| Formula | Case | Functional | Remark | Result |
|---|---|---|---|---|
| Mg-Hf co-doped wurtzite AlN with 8.33% Mg and 8.33% Hf on the cation sites | (0001) film at -1% biaxial strain, one quasi-random Al40Mg4Hf4N48 cell, uniform polarization reversal through the layered hexagonal structure | r²SCAN | not checked against measurements | barrier height for polarization switching 401.4 meV per formula unit; energy of the switched state referenced to the as-built state, dopants staying on the same sites 5.4 meV per formula unit; spontaneous polarization P_s (half the switched charge along c) 129.6 μC/cm² |
| wurtzite GaN with Be on 12.5% of the cation sites and Ti on 12.5% of the cation sites | stress-free, one quasi-random Ga36Be6Ti6N48 cell, lowest unconstrained path found for polarization reversal in 48 formula units | r2SCAN+rVV10 | not checked against measurements | barrier height for polarization switching 92.0 meV per formula unit |
| Zn-Zr co-doped wurtzite AlN with 8.33% Zn and 8.33% Zr on the cation sites | (0001) film at +1% biaxial strain, one quasi-random Al40Zn4Zr4N48 cell, lowest unconstrained path found for polarization reversal in 48 formula units | r²SCAN | not checked against measurements | barrier height for polarization switching 78.0 meV per formula unit |
| non-centrosymmetric orthorhombic ZrO2 (Pca2_1) with a cation-site Al fraction of 12.5%, a compensating O-site vacancy fraction of 3.12% and the dopants filling neighbouring cation sheets one at a time perpendicular to the a direction | stress-free, Zr28Al4O62 cell, uniform polarization reversal with the polar and spacer layers swapping roles | PBEsol | not checked against measurements; the polar phase is strongly distorted | barrier height for polarization switching 42.0 meV per formula unit; energy of the switched state referenced to the as-built state, dopants staying on the same sites 38.3 meV per formula unit; spontaneous polarization P_s (half the switched charge along c) 36.1 μC/cm² |